ordered CdS$_{0.2}$Se$_{0.8}$ (C2/m) was studied in PET-MAD-S 1.6 (machine-learned potential), where its ΔE$_f$ equals -0.68 eV per atom. Within r2SCAN meta-GGA, GdAgSi (P-62m) is found to have a ΔE$_f$ of -0.58 eV per atom. A sheet of Na2PdCl6 (R-3) (1 layer) was studied in rVV10, where its ΔE$_f$ equals -1.17 eV per atom. Within r2SCAN meta-GGA, Si$_5$CGe$_4$ (I-4) is found to have a ΔE$_f$ of 0.07 eV per atom.